[r2SCAN+rVV10] C₂H₆S₂ (space group P2₁2₁2₁): theoretical band gap = 4.31 eV
[PBEsol] NaTaF₆ (space group P4₂/mcm), under +4.5% shear between [001] and [110]: theoretical band gap = 6.28 eV
[DD-RSH-CAM] Pb₄Mg₂Se₅Te (space group P3̄m1): theoretical band gap = 0.75 eV
[HSE12s+SOC] Hg₂Zn₅O₇ (space group I4̄m2): theoretical band gap = 0.75 eV
[HSE06] Co3AgPd2Sb6 (space group R-3): theoretical band gap = 0.00 eV
[LDA] HfMgTi₂As₂ (space group I4mm): theoretical band gap = 0.00 eV
[LDA] icosahedral boron arsenide (B₆As), under +1.5% shear between [0001] and [112̄0]: theoretical band gap = 2.55 eV; vs expt.: unstrained B6As (R-3m): band gap = 3.47 eV
[HSE06] In4BiSe3 (space group I4/mmm): theoretical band gap = 0.00 eV
[r2SCAN+D3(BJ)] C₂₈H₃₀O₂S₂ (space group P1̄), at a pressure of 4 GPa: theoretical band gap = 0.49 eV
[r2SCAN-L] IrPd (space group I4₁/amd): theoretical band gap = 0.00 eV
[r2SCAN] TaMoRuRh₅ (space group Pmm2), lattice parameters set to TaMoRuCo₅ values: theoretical band gap = 0.00 eV
[HSE06] Sr₂AuAsO₆ (space group C2/m): theoretical band gap = 3.27 eV